DFT results

Formula & Symmetry & System & Method & Remark & Result \\
\hline
Re(0001) at a terrace loading of 1.0 F/nm² & - & etch step *ReF + *F → ReF2(g) (the Re is an adatom, and takes F from the terrace), 1.05 nm² supercell & rev-vdW-DF2//r2SCAN+rVV10 & not checked against measurements; the open-shell product is less sure & reaction energy to the separated products 5.77 eV; product desorption energy 5.90 eV \\
4H-SiC & P63mc & phosphorus on the carbon site adjacent to nitrogen on the carbon site, 4H polytype, charge +1, spin 1/2, on the hexagonal site of C and the hexagonal site of C, about C1 symmetry, nucleus: Si with 3 C at 1.87 to 1.89 Å and 1 N at 1.90 Å, 2.74 Å from the atom with the most spin & PBEsol on HSE06 geometries & sensitive to the k-mesh; the isotropic part lacks core polarization & Si-29 contact hyperfine constant -3.62 MHz; anisotropic ²⁹Si hyperfine constant b (A∥ = a + 2b) -4.95 MHz \\